Computed values

r2SCAN+U predicts that LiAlCr4O8 (210) (F-43m) (remark: may be polar) has a surface energy per unit area of 1.75 J/m².
r2SCAN+rVV10 predicts that Ba2CdTe3 (Pnma) has a ΔHf of -1.59 eV per atom.
r²SCAN gives Fe6As4O15 (P-1) a mean atomic volume of 14.7 Å3/atom.
r2SCAN+rVV10 predicts that Cs3H2I (P-3m1) has a mean atomic volume of 38.8 Å3/atom.